Calculated properties

We ran one-shot HSE06 on r2SCAN+rVV10 orbitals and geometries on a vacuum-separated Hf0.5Zr0.5O2 (-111) slab containing 6 cation layers and constructed from the monoclinic structure (space group P21/c) (plane-by-plane Hf–Zr alternation, no passivation, In_Hf ×2 and V_O ×1 per 44 Å², dopants in the outermost cation plane) (remark: the same calculation in r2SCAN+rVV10 missed its lab check) and found that its In segregation energy relative to the film centre, negative when favourable is -0.856 eV per In.